Relaxed structures from a DFT study of an N dangling bond (backed by three Ga) near the interface of HfO2 on GaN(0001)

They can include metastable forms and reference structures, such as a clean host or a free molecule. Learned potentials proposed many of the starting structures, and made any amorphous part.

A reaction's end (Ga75H5Hf36N75O73, charge +1), relaxed in HSE06 under constraints:
264
Lattice="11.4785 0 0 -0.4415 11.47 0 0.3635 -0.1144 23.3649" pbc="T T T"
N 6.728 0.368 0.122
N 5.761 3.338 0.089
N 2.528 3.918 0.106
N 4.839 6.335 0.097
N 1.818 6.987 0.123
N 0.946 10.214 0.131
N 8.917 2.459 0.154
N 10.939 4.642 0.177
N 6.885 8.554 0.158
N 4.121 9.316 0.201
N 0.472 1.449 0.264
N 7.984 5.572 0.257
N 3.638 0.948 0.369
Ga 4.34 4.525 0.716
Ga 0.537 8.388 0.67
Ga 7.533 3.722 0.798
Ga 1.232 5.22 0.782
Ga 9.808 6.054 0.806
Ga 5.791 10.047 0.811
Ga 2.768 10.57 0.774
Ga 5.365 1.597 0.879
Ga 2.181 2.142 0.899
Ga 10.693 2.835 0.873
Ga 6.588 6.787 0.914
Ga 3.529 7.587 0.883
Ga 8.433 0.721 0.972
N 9.163 10.329 1.128
Ga -0.395 11.241 1.114
N 8.958 9.513 2.511
N 4.447 4.617 2.713
N 1.35 5.349 2.745
N 9.765 6.194 2.749
N 0.534 8.445 2.67
N 5.368 1.58 2.809
N 2.27 2.299 2.829
N 10.667 3.053 2.828
N 7.565 3.878 2.763
N 6.683 6.937 2.808
N 3.574 7.649 2.807
N 5.806 10.04 2.761
N 2.731 10.698 2.763
N 8.442 0.86 2.886
N 0.107 0.014 2.99
Ga 10.236 8.017 3.259
Ga 7.153 8.783 3.273
Ga 3.601 1.016 3.413
Ga 5.789 3.377 3.399
Ga 2.698 4.101 3.395
Ga 11.077 4.867 3.406
Ga 8.015 5.658 3.413
Ga 4.897 6.384 3.415
Ga 1.793 7.133 3.385
Ga 4.055 9.446 3.396
Ga 6.681 0.321 3.466
Ga 0.524 1.822 3.5
Ga 8.888 2.633 3.462
Ga 1.005 10.179 3.462
Ga 9.345 11.103 3.549
N 1.812 7.162 5.347
N 10.203 7.977 5.261
N 7.172 8.724 5.265
N 6.699 0.291 5.395
N 3.605 1.038 5.362
N 0.507 1.832 5.434
N 8.9 2.6 5.413
N 5.809 3.361 5.352
N 2.713 4.118 5.356
N 11.09 4.885 5.367
N 8.015 5.655 5.359
N 4.923 6.41 5.357
N 4.061 9.449 5.351
N 0.972 10.207 5.404
N 9.337 11.011 5.45
Ga 11.568 0.033 6.029
Ga 5.368 1.567 5.982
Ga 2.29 2.326 5.994
Ga 10.664 3.112 6.049
Ga 7.57 3.876 6.006
Ga 4.483 4.629 5.985
Ga 1.38 5.383 5.999
Ga 9.781 6.186 5.97
Ga 6.694 6.949 5.963
Ga 3.584 7.675 5.985
Ga 0.488 8.43 5.995
Ga 8.899 9.213 6.014
Ga 5.828 9.961 5.98
Ga 2.744 10.721 6.006
Ga 8.451 0.816 6.05
N 5.389 1.546 7.918
N 2.292 2.321 7.935
N 4.496 4.624 7.928
N 9.782 6.165 7.942
N 6.684 6.937 7.933
N 3.584 7.673 7.947
N 5.818 9.952 7.932
N 2.734 10.724 7.95
N 11.554 0.036 7.97
N 8.468 0.782 7.992
N 10.675 3.102 8.017
N 7.587 3.859 7.954
N 1.385 5.381 7.965
N 0.487 8.428 7.955
N 8.898 9.204 7.967
Ga 3.627 1.051 8.546
Ga 5.811 3.326 8.537
Ga 2.736 4.101 8.541
Ga 6.691 0.26 8.584
Ga 0.544 1.808 8.601
Ga 8.895 2.565 8.591
Ga 11.095 4.905 8.625
Ga 8.008 5.659 8.566
Ga 4.918 6.408 8.578
Ga 1.824 7.168 8.59
Ga 10.202 7.933 8.635
Ga 7.135 8.709 8.63
Ga 4.059 9.451 8.586
Ga 0.955 10.224 8.559
Ga 9.363 10.978 8.63
N 6.702 0.238 10.529
N 3.651 1.056 10.47
N 5.82 3.298 10.462
N 2.768 4.083 10.478
N 7.987 5.637 10.521
N 4.89 6.398 10.549
N 4.042 9.454 10.544
N 0.951 10.234 10.493
N 0.576 1.81 10.572
N 8.897 2.529 10.564
N 11.105 4.901 10.637
N 1.806 7.158 10.574
N 10.197 7.926 10.591
N 7.125 8.715 10.583
N 9.39 10.974 10.593
Ga 7.554 3.836 11.045
Ga 8.449 0.704 11.145
Ga 2.377 2.316 11.13
Ga 10.682 3.072 11.07
Ga 4.529 4.572 11.11
Ga 1.467 5.323 11.113
Ga 6.675 6.932 11.144
Ga 0.479 8.487 11.109
Ga 2.721 10.76 11.07
Ga 11.592 0.019 11.236
Ga 5.406 1.534 11.167
Ga 3.572 7.695 11.179
Ga 9.711 6.167 11.284
Ga 8.889 9.201 11.331
Ga 5.781 9.975 11.262
O 10.606 2.805 12.919
O 7.506 3.715 12.918
O 4.775 4.243 12.94
O 2.031 5.292 12.939
H 8.859 9.287 12.888
O 2.536 11.059 12.86
O 5.393 1.3 12.971
O 2.503 2.444 13.029
O 6.405 6.9 12.989
O 0.651 8.646 12.983
O 0.365 0.101 13.108
O 8.325 0.615 13.072
O 9.297 6.275 13.063
O 3.397 7.881 13.073
O 5.669 9.934 13.127
Hf 8.808 2.486 13.86
Hf 1.534 7.06 13.885
Hf 0.698 1.94 13.985
Hf 6.396 5.1 14.095
Hf 3.954 0.833 14.178
Hf 5.147 8.047 14.174
Hf 3.299 4.335 14.316
Hf 1.261 10.23 14.303
O 4.682 6.042 14.622
Hf 6.909 11.083 14.592
O 11.445 6.018 14.726
O 9.028 4.092 15.025
Hf 9.429 6.185 14.995
O 6.82 9.014 14.996
O 1.911 0.825 15.143
O 1.457 3.428 15.209
O 3.115 10.459 15.167
O 10.474 1.811 15.355
O 3.982 2.535 15.449
O 2.4 5.923 15.433
O 7.772 1.715 15.486
O 1.456 8.312 15.461
O 5.611 0.369 15.562
O 7.433 6.287 15.56
O -0.144 10.193 15.748
O 6.05 4.073 15.789
O 8.54 10.725 15.893
O 4.32 8.375 16.122
O 9.706 7.947 16.223
Hf 0.693 4.971 16.358
Hf 10.713 0.172 16.675
Hf 6.039 2.206 16.71
Hf 7.846 8.851 16.674
Hf 9.382 3.112 16.857
O 9.929 5.255 16.869
Hf 4.22 10.38 16.869
Hf 2.545 2.196 17.035
Hf 3.044 7.099 17
Hf 0.043 8.606 17.065
O 6.256 10.108 17.206
O 2.44 4.341 17.348
O 4.698 5.844 17.317
Hf 6.717 5.424 17.421
O 0.848 1.214 17.548
O 7.565 3.405 17.575
O 0.66 6.618 17.551
O 3.545 0.486 17.712
O 11.35 3.638 17.657
O 2.109 8.875 17.835
O 6.987 7.455 17.925
O 9.817 1.428 18.028
O 4.425 2.78 18.096
O 10.672 10.155 18.177
O 6.117 0.876 18.359
O 8.25 9.519 18.735
Hf 3.852 4.691 18.781
Hf 10.328 5.526 18.875
O 8.373 5.693 18.881
O 4.421 9.889 18.887
O 3.086 6.668 19.053
Hf 11.53 2.227 19.198
O 5.879 4.772 19.238
Hf 6.42 10.529 19.207
O 2.11 2.757 19.326
O 10.209 7.582 19.257
Hf 4.368 1.042 19.625
O 10.08 3.657 19.689
Hf 7.971 7.536 19.73
Hf 2.853 8.915 19.701
Hf 9.706 10.416 19.973
O 8.385 0.124 20.438
O 11.371 0.53 20.353
O 6.474 8.852 20.432
O 2.354 10.683 20.394
O 5.563 2.434 20.712
O 5.759 0.007 20.778
O 1.325 5.123 20.848
O 1.402 7.83 20.794
O 3.903 4.66 20.934
Hf 6.178 4.332 21.141
O 10.06 5.802 21.1
O 3.986 7.911 21.095
O 6.895 6.4 21.183
Hf 10.948 7.694 21.232
O 11.251 9.751 21.151
O 2.912 1.433 21.342
O 0.222 2.79 21.322
O 7.95 3.343 21.311
O 9.05 8.736 21.258
Hf 2.155 3.318 21.398
Hf 2.684 6.387 21.434
Hf 7.136 1.291 21.531
Hf 1.428 -0.103 21.65
Hf 10.019 3.856 21.716
Hf 5.747 7.943 22.02
H 10.229 0.243 22.218
H 8.248 5.671 22.627
H 3.953 0.949 22.719
H 9.662 11.114 22.667
Ga 9.071 8.783 23.262
N 10.641 7.635 23.361
